Calculated properties

Ti on the Cu site at the (112)[1$\bar{1}$0] symmetric tilt grain boundary in θ-CuAl$_{2}$ (1 solute atom per 0.83 nm²) was studied in DFT-r2SCAN (remark: not checked against measurements), where its lowest segregation energy, referenced to a substitutional site in bulk CuAl$_{2}$ (negative values favour segregation) equals -1.45 eV.